Relaxed structures from a DFT study of interstitial Ti at the Lomer edge dislocation in Ge (Fd-3m)

They can include metastable forms and reference structures, such as a clean host or a free molecule. Learned potentials proposed many of the starting structures, and made any amorphous part.

The defect in the dipole's cell (Ge560Ti, charge -1, net moment 1 μB), relaxed in r2SCAN:
561
Lattice="19.962 -20.1924 -2.0262 19.9653 20.1924 1.9898 0 0 16.0607" pbc="T T T"
Ge 32.734 -6.385 -0.066
Ge 30.733 -4.878 -0.062
Ge 20.035 -18.03 -0.018
Ge 18.149 -16.55 -0.018
Ge 22.142 -16.586 -0.021
Ge 20.488 -12.264 -0.018
Ge 24.502 -12.263 -0.023
Ge 16.583 -12.208 -0.014
Ge 12.646 -12.098 -0.012
Ge 10.641 -10.762 -0.009
Ge 14.651 -10.771 -0.013
Ge 18.558 -10.786 -0.015
Ge 22.501 -10.811 -0.021
Ge 26.573 -10.841 -0.025
Ge 8.655 -6.769 -0.008
Ge 12.65 -6.767 -0.011
Ge 16.528 -6.602 -0.013
Ge 20.417 -6.47 -0.016
Ge 24.483 -6.42 -0.008
Ge 28.609 -6.317 -0.029
Ge 10.651 -5.47 -0.009
Ge 6.791 -5.26 -0.008
Ge 14.515 -5.259 -0.011
Ge 18.366 -5.047 -0.016
Ge 22.373 -5.017 -0.03
Ge 34.852 -4.968 -0.038
Ge 26.472 -4.923 0.005
Ge 9.399 -1.307 -0.009
Ge 11.89 -1.307 -0.01
Ge 5.639 -0.815 -0.004
Ge 15.638 -0.81 -0.016
Ge 1.609 -0.738 -0.003
Ge 19.659 -0.719 -0.02
Ge 37.498 -0.688 -0.036
Ge 23.619 -0.572 -0.027
Ge 33.389 -0.561 -0.031
Ge 27.97 -0.85 0.192
Ge 19.683 -19.44 1.99
Ge 22.329 -15.151 1.987
Ge 18.345 -15.13 1.989
Ge 20.386 -13.694 1.988
Ge 24.42 -13.732 1.984
Ge 16.505 -13.583 1.992
Ge 10.648 -9.425 1.998
Ge 14.661 -9.427 1.994
Ge 18.567 -9.387 1.992
Ge 22.512 -9.355 1.986
Ge 26.586 -9.336 1.983
Ge 30.626 -9.344 1.98
Ge 8.635 -8.1 2
Ge 12.66 -8.099 1.996
Ge 16.588 -7.977 1.994
Ge 20.5 -7.905 1.99
Ge 24.518 -7.907 1.985
Ge 28.609 -7.831 1.981
Ge 10.653 -4.169 1.998
Ge 6.88 -3.899 2
Ge 14.427 -3.897 1.996
Ge 18.177 -3.626 1.991
Ge 22.134 -3.597 1.988
Ge 30.985 -3.478 1.978
Ge 35.052 -3.513 1.975
Ge 26.588 -3.402 1.983
Ge 8.88 -2.596 1.998
Ge 12.423 -2.593 1.998
Ge 5.206 -2.213 2.004
Ge 16.098 -2.204 1.993
Ge 28.863 -2.25 1.983
Ge 20.043 -2.12 1.992
Ge 37.204 -2.115 1.972
Ge 23.974 -2.026 1.99
Ge 33.117 -2.011 1.975
Ti 25.911 -0.386 1.987
Ge 8.268 1.977 2.001
Ge 12.991 1.98 1.995
Ge 4.099 2.119 2.005
Ge 17.135 2.134 1.991
Ge 21.103 2.222 1.988
Ge 36.035 2.22 1.974
Ge 24.838 2.457 1.987
Ge 28.749 2.514 1.98
Ge 32.333 2.592 1.979
Ge 10.63 3.246 1.998
Ge 6.295 3.501 2.001
Ge 14.951 3.511 1.995
Ge 19.024 3.645 1.991
Ge 22.859 3.835 1.988
Ge 26.761 3.881 1.983
Ge 34.344 3.897 1.977
Ge 30.515 4.125 1.98
Ge 8.621 7.831 1.999
Ge 12.671 7.827 1.995
Ge 16.749 7.93 1.993
Ge 20.742 7.96 1.988
Ge 24.66 7.992 1.984
Ge 28.593 8.108 1.982
Ge 10.651 9.333 1.996
Ge 14.687 9.342 1.992
Ge 18.739 9.398 1.99
Ge 22.69 9.414 1.985
Ge 26.59 9.432 1.984
Ge 24.746 13.589 1.983
Ge 16.853 13.739 1.988
Ge 20.875 13.707 1.988
Ge 22.912 15.142 1.987
Ge 18.939 15.163 1.989
Ge 27.974 -0.851 3.773
Ge 20.042 -18.03 3.997
Ge 22.147 -16.585 3.995
Ge 18.159 -16.549 3.997
Ge 20.489 -12.264 3.996
Ge 24.502 -12.263 3.992
Ge 16.583 -12.209 3.999
Ge 12.645 -12.102 3.998
Ge 10.642 -10.763 4.005
Ge 14.65 -10.773 3.999
Ge 18.558 -10.787 3.998
Ge 22.501 -10.811 3.992
Ge 26.573 -10.841 3.99
Ge 8.655 -6.769 4.008
Ge 12.65 -6.768 4.004
Ge 16.527 -6.604 4.002
Ge 20.417 -6.47 3.994
Ge 24.483 -6.42 3.978
Ge 32.732 -6.383 4.023
Ge 28.608 -6.316 3.99
Ge 10.652 -5.471 4.006
Ge 6.792 -5.26 4.008
Ge 14.515 -5.259 4.004
Ge 18.365 -5.048 3.999
Ge 22.373 -5.016 4.007
Ge 34.851 -4.966 3.987
Ge 26.471 -4.922 3.961
Ge 30.731 -4.876 4.02
Ge 9.399 -1.307 4.006
Ge 11.889 -1.307 4.006
Ge 5.64 -0.814 4.012
Ge 15.638 -0.809 4.001
Ge 1.609 -0.738 4.014
Ge 19.658 -0.718 4.003
Ge 37.498 -0.687 3.979
Ge 23.617 -0.57 4.003
Ge 33.389 -0.56 3.981
Ge 7.865 0.56 4.01
Ge 13.411 0.566 4.002
Ge 3.762 0.7 4.013
Ge 17.501 0.718 3.998
Ge 21.49 0.829 4.001
Ge 35.61 0.817 3.981
Ge 25.423 1.109 3.977
Ge 29.31 1.179 3.964
Ge 31.816 1.283 3.972
Ge 10.638 4.781 4.007
Ge 6.431 4.964 4.009
Ge 14.839 4.969 4.005
Ge 18.889 5.069 4.005
Ge 22.818 5.156 4.033
Ge 26.733 5.269 3.977
Ge 34.457 5.262 3.982
Ge 30.579 5.449 3.976
Ge 8.589 6.313 4.008
Ge 12.687 6.314 4.006
Ge 16.806 6.472 4.005
Ge 20.801 6.567 4.019
Ge 24.723 6.623 3.994
Ge 28.598 6.775 3.989
Ge 32.58 6.753 3.98
Ge 14.703 10.836 4.004
Ge 18.755 10.841 4.002
Ge 22.698 10.805 3.995
Ge 26.596 10.772 3.992
Ge 24.673 12.22 3.993
Ge 12.702 12.342 4.005
Ge 16.759 12.282 4.002
Ge 20.771 12.284 3.997
Ge 19.145 16.595 3.998
Ge 23.104 16.559 3.995
Ge 21.232 18.043 3.995
Ge 28.309 -2.014 5.933
Ge 19.68 -19.439 6.005
Ge 22.331 -15.15 6.003
Ge 18.349 -15.129 6.005
Ge 20.388 -13.693 6.003
Ge 24.421 -13.731 5.999
Ge 16.508 -13.582 6.007
Ge 10.649 -9.426 6.013
Ge 14.659 -9.432 6.01
Ge 18.566 -9.388 6.005
Ge 22.514 -9.35 5.995
Ge 26.583 -9.335 5.997
Ge 30.623 -9.345 6.002
Ge 8.638 -8.099 6.016
Ge 12.66 -8.1 6.011
Ge 16.585 -7.981 6.009
Ge 20.498 -7.904 6.002
Ge 24.521 -7.896 5.989
Ge 28.606 -7.83 5.996
Ge 10.649 -4.169 6.013
Ge 6.875 -3.898 6.015
Ge 14.426 -3.898 6.012
Ge 18.18 -3.627 6.005
Ge 22.187 -3.557 5.996
Ge 26.308 -3.489 5.986
Ge 34.961 -3.493 5.989
Ge 30.649 -3.283 5.993
Ge 8.877 -2.594 6.014
Ge 12.421 -2.595 6.013
Ge 5.197 -2.212 6.019
Ge 16.1 -2.208 6.007
Ge 20.057 -2.137 6.001
Ge 24.101 -2.053 5.968
Ge 37.154 -2.106 5.987
Ge 32.987 -1.979 5.989
Ge 8.272 1.977 6.017
Ge 13.005 1.979 6.012
Ge 4.102 2.119 6.021
Ge 17.165 2.13 6.009
Ge 21.158 2.2 6.024
Ge 36.05 2.22 5.986
Ge 28.794 2.529 5.956
Ge 32.361 2.581 5.975
Ge 10.637 3.246 6.015
Ge 6.299 3.502 6.017
Ge 14.971 3.508 6.013
Ge 19.065 3.636 6.013
Ge 23.007 3.716 6.026
Ge 26.833 3.915 5.991
Ge 34.361 3.897 5.987
Ge 30.561 4.129 5.972
Ge 8.621 7.831 6.016
Ge 12.671 7.828 6.015
Ge 16.75 7.931 6.015
Ge 20.736 7.97 6.025
Ge 24.664 7.993 6.001
Ge 28.594 8.106 5.996
Ge 10.651 9.334 6.017
Ge 14.687 9.342 6.017
Ge 18.735 9.405 6.019
Ge 22.692 9.414 6.005
Ge 26.592 9.434 6.001
Ge 24.747 13.59 6.001
Ge 16.851 13.741 6.014
Ge 20.875 13.708 6.007
Ge 22.912 15.142 6.003
Ge 18.939 15.164 6.007
Ge 25.071 2.322 6.057
Ge 20.043 -18.03 8.013
Ge 22.148 -16.585 8.01
Ge 18.163 -16.546 8.013
Ge 20.49 -12.261 8.01
Ge 24.5 -12.262 8.007
Ge 16.584 -12.21 8.016
Ge 12.643 -12.111 8.018
Ge 10.647 -10.762 8.021
Ge 14.647 -10.778 8.017
Ge 18.558 -10.785 8.015
Ge 22.501 -10.806 8.005
Ge 26.571 -10.84 8.005
Ge 8.652 -6.768 8.023
Ge 12.647 -6.768 8.019
Ge 16.522 -6.606 8.016
Ge 20.408 -6.47 8.007
Ge 24.438 -6.441 8.006
Ge 28.567 -6.307 8.001
Ge 32.676 -6.326 8.006
Ge 10.649 -5.47 8.021
Ge 6.789 -5.258 8.023
Ge 14.511 -5.261 8.019
Ge 18.358 -5.049 8.012
Ge 22.353 -5.008 8.003
Ge 34.819 -4.95 7.998
Ge 26.406 -4.946 7.999
Ge 30.631 -4.794 8.003
Ge 9.401 -1.305 8.021
Ge 11.893 -1.307 8.021
Ge 5.637 -0.815 8.027
Ge 15.654 -0.813 8.015
Ge 1.604 -0.739 8.028
Ge 19.686 -0.733 8.012
Ge 23.725 -0.68 8.003
Ge 37.49 -0.687 7.995
Ge 27.849 -0.582 7.958
Ge 33.381 -0.557 7.996
Ge 7.865 0.56 8.025
Ge 13.423 0.562 8.017
Ge 3.76 0.7 8.028
Ge 17.527 0.707 8.012
Ge 21.565 0.767 8.009
Ge 25.601 0.833 7.996
Ge 35.609 0.824 7.996
Ge 29.351 1.306 7.998
Ge 31.845 1.31 7.996
Ge 10.641 4.781 8.023
Ge 6.433 4.964 8.025
Ge 14.848 4.967 8.021
Ge 18.904 5.058 8.022
Ge 22.867 5.105 8.033
Ge 26.747 5.272 8.003
Ge 34.462 5.26 7.996
Ge 30.59 5.443 7.984
Ge 8.59 6.313 8.023
Ge 12.692 6.312 8.023
Ge 16.818 6.467 8.022
Ge 20.834 6.532 8.024
Ge 24.734 6.619 8.007
Ge 28.613 6.775 8.004
Ge 32.585 6.753 7.992
Ge 14.709 10.825 8.037
Ge 18.751 10.849 8.023
Ge 22.702 10.806 8.012
Ge 26.598 10.773 8.008
Ge 24.675 12.221 8.009
Ge 12.711 12.32 8.045
Ge 16.756 12.284 8.024
Ge 20.773 12.283 8.015
Ge 19.109 16.601 8.013
Ge 23.09 16.561 8.01
Ge 21.212 18.045 8.01
Ge 19.68 -19.439 10.02
Ge 18.35 -15.127 10.022
Ge 22.33 -15.15 10.018
Ge 20.39 -13.689 10.019
Ge 24.421 -13.73 10.014
Ge 16.509 -13.581 10.026
Ge 10.648 -9.426 10.029
Ge 14.657 -9.432 10.024
Ge 18.566 -9.385 10.022
Ge 22.503 -9.357 10.017
Ge 26.574 -9.336 10.013
Ge 30.611 -9.334 10.009
Ge 8.636 -8.099 10.03
Ge 12.659 -8.1 10.027
Ge 16.583 -7.98 10.024
Ge 20.496 -7.899 10.02
Ge 24.504 -7.909 10.015
Ge 28.588 -7.821 10.011
Ge 10.648 -4.169 10.029
Ge 6.874 -3.897 10.03
Ge 14.425 -3.898 10.026
Ge 18.177 -3.631 10.021
Ge 22.165 -3.584 10.019
Ge 26.275 -3.496 10.014
Ge 34.948 -3.49 10.007
Ge 30.615 -3.254 10.01
Ge 8.877 -2.593 10.029
Ge 12.421 -2.595 10.028
Ge 5.195 -2.213 10.034
Ge 16.101 -2.21 10.023
Ge 20.054 -2.142 10.021
Ge 24.081 -2.094 10.018
Ge 37.146 -2.106 10.002
Ge 28.238 -1.968 10.013
Ge 32.974 -1.971 10.006
Ge 8.273 1.976 10.032
Ge 13.013 1.977 10.025
Ge 4.103 2.119 10.036
Ge 17.183 2.122 10.021
Ge 21.2 2.17 10.017
Ge 25.154 2.23 10.017
Ge 36.055 2.222 10.004
Ge 28.824 2.587 10.01
Ge 32.372 2.593 10.009
Ge 10.641 3.243 10.028
Ge 6.3 3.501 10.032
Ge 14.983 3.501 10.025
Ge 19.096 3.614 10.02
Ge 23.072 3.66 10.019
Ge 26.833 3.912 10.013
Ge 34.373 3.903 10.008
Ge 30.595 4.164 10.01
Ge 8.62 7.83 10.032
Ge 12.672 7.826 10.031
Ge 16.755 7.924 10.03
Ge 20.747 7.958 10.02
Ge 24.671 7.989 10.016
Ge 28.602 8.105 10.013
Ge 10.648 9.332 10.033
Ge 14.694 9.332 10.036
Ge 18.743 9.396 10.024
Ge 22.698 9.41 10.017
Ge 26.598 9.43 10.014
Ge 24.742 13.594 10.015
Ge 20.865 13.713 10.02
Ge 16.828 13.756 10.024
Ge 22.905 15.144 10.017
Ge 18.923 15.168 10.02
Ge 20.041 -18.03 12.028
Ge 22.146 -16.585 12.025
Ge 18.159 -16.547 12.028
Ge 20.489 -12.261 12.03
Ge 24.5 -12.262 12.023
Ge 16.584 -12.207 12.033
Ge 12.645 -12.101 12.04
Ge 10.642 -10.763 12.037
Ge 14.65 -10.772 12.035
Ge 18.559 -10.784 12.031
Ge 22.5 -10.807 12.028
Ge 26.57 -10.84 12.021
Ge 8.652 -6.769 12.038
Ge 12.647 -6.768 12.034
Ge 16.523 -6.605 12.032
Ge 20.409 -6.47 12.032
Ge 24.438 -6.442 12.025
Ge 28.568 -6.308 12.021
Ge 32.676 -6.327 12.012
Ge 10.648 -5.471 12.036
Ge 6.788 -5.259 12.038
Ge 14.511 -5.26 12.034
Ge 18.359 -5.049 12.03
Ge 22.353 -5.009 12.035
Ge 34.821 -4.954 12.013
Ge 26.407 -4.947 12.028
Ge 30.632 -4.795 12.016
Ge 9.401 -1.305 12.037
Ge 11.893 -1.307 12.036
Ge 5.637 -0.815 12.042
Ge 15.653 -0.813 12.031
Ge 1.604 -0.739 12.044
Ge 19.686 -0.734 12.03
Ge 23.725 -0.68 12.033
Ge 37.49 -0.688 12.01
Ge 33.381 -0.557 12.015
Ge 7.865 0.56 12.04
Ge 13.423 0.562 12.033
Ge 3.76 0.7 12.043
Ge 17.526 0.707 12.03
Ge 21.565 0.767 12.027
Ge 25.602 0.832 12.037
Ge 35.609 0.824 12.012
Ge 29.351 1.306 12.022
Ge 31.845 1.311 12.023
Ge 10.641 4.778 12.036
Ge 6.431 4.963 12.04
Ge 14.85 4.963 12.031
Ge 18.909 5.052 12.02
Ge 22.868 5.105 12.004
Ge 26.748 5.271 12.023
Ge 34.463 5.261 12.02
Ge 30.59 5.443 12.036
Ge 8.589 6.311 12.037
Ge 12.694 6.307 12.033
Ge 16.826 6.456 12.027
Ge 20.835 6.53 12.015
Ge 24.735 6.618 12.023
Ge 28.613 6.775 12.021
Ge 32.586 6.753 12.024
Ge 14.692 10.844 12.033
Ge 22.698 10.808 12.022
Ge 26.597 10.773 12.02
Ge 18.745 10.851 12.024
Ge 24.673 12.222 12.021
Ge 16.748 12.29 12.027
Ge 20.768 12.285 12.025
Ge 12.684 12.355 12.034
Ge 19.102 16.601 12.029
Ge 23.087 16.561 12.026
Ge 21.208 18.045 12.026
Ge 27.85 -0.583 12.07
Ge 19.683 -19.44 14.034
Ge 22.328 -15.151 14.033
Ge 18.345 -15.13 14.037
Ge 20.385 -13.694 14.035
Ge 24.419 -13.731 14.03
Ge 16.505 -13.581 14.04
Ge 10.647 -9.425 14.044
Ge 14.661 -9.426 14.041
Ge 18.567 -9.387 14.04
Ge 22.515 -9.35 14.038
Ge 26.584 -9.336 14.029
Ge 30.624 -9.346 14.017
Ge 8.635 -8.1 14.045
Ge 12.66 -8.099 14.042
Ge 16.587 -7.977 14.04
Ge 20.499 -7.904 14.038
Ge 24.521 -7.897 14.041
Ge 28.606 -7.83 14.026
Ge 10.649 -4.169 14.044
Ge 6.875 -3.898 14.045
Ge 14.426 -3.898 14.041
Ge 18.18 -3.627 14.037
Ge 22.187 -3.558 14.041
Ge 26.308 -3.49 14.041
Ge 34.962 -3.495 14.022
Ge 30.65 -3.284 14.027
Ge 8.877 -2.594 14.044
Ge 12.421 -2.595 14.043
Ge 5.197 -2.213 14.049
Ge 16.1 -2.208 14.04
Ge 20.057 -2.137 14.041
Ge 37.154 -2.108 14.017
Ge 32.988 -1.981 14.022
Ge 8.271 1.977 14.047
Ge 13.005 1.978 14.039
Ge 17.166 2.129 14.034
Ge 21.16 2.198 14.014
Ge 36.05 2.22 14.022
Ge 25.073 2.321 13.976
Ge 32.362 2.581 14.044
Ge 10.637 3.244 14.043
Ge 6.298 3.501 14.047
Ge 14.972 3.505 14.039
Ge 19.068 3.632 14.031
Ge 23.009 3.714 14.011
Ge 26.834 3.915 14.035
Ge 34.362 3.897 14.029
Ge 30.562 4.129 14.048
Ge 8.619 7.83 14.043
Ge 12.67 7.826 14.037
Ge 16.754 7.923 14.028
Ge 20.737 7.968 14.012
Ge 24.665 7.992 14.028
Ge 28.594 8.106 14.029
Ge 10.648 9.332 14.038
Ge 14.693 9.331 14.028
Ge 18.736 9.402 14.023
Ge 22.693 9.413 14.027
Ge 26.592 9.434 14.027
Ge 24.742 13.591 14.029
Ge 16.831 13.749 14.037
Ge 20.865 13.711 14.034
Ge 22.905 15.142 14.032
Ge 18.923 15.166 14.035
Ge 24.101 -2.054 14.069
Ge 28.31 -2.014 14.095
Ge 4.102 2.119 14.051
Ge 28.795 2.529 14.065
Ge 13.412 0.565 16.049
Ge 17.502 0.717 16.046
Ge 21.492 0.827 16.038
Ge 35.61 0.817 16.026
Ge 31.815 1.283 16.045
Ge 14.839 4.969 16.045
Ge 18.89 5.068 16.036
Ge 22.818 5.155 16.003
Ge 26.733 5.268 16.049
Ge 34.458 5.263 16.034
Ge 30.579 5.449 16.044
Ge 12.686 6.313 16.046
Ge 16.808 6.471 16.042
Ge 20.802 6.567 16.019
Ge 24.723 6.622 16.036
Ge 28.598 6.775 16.036
Ge 32.579 6.753 16.036
Ge 14.71 10.821 16.03
Ge 18.756 10.839 16.039
Ge 22.699 10.804 16.036
Ge 26.596 10.772 16.036
Ge 24.673 12.22 16.036
Ge 12.712 12.318 16.024
Ge 16.76 12.277 16.04
Ge 20.772 12.282 16.039
Ge 19.109 16.599 16.044
Ge 23.09 16.559 16.041
Ge 21.212 18.044 16.041
Ge 7.865 0.56 16.054
Ge 3.762 0.7 16.058
Ge 25.425 1.109 16.057
Ge 29.309 1.179 16.056
Ge 10.637 4.78 16.05
Ge 6.43 4.964 16.055
Ge 8.588 6.313 16.052
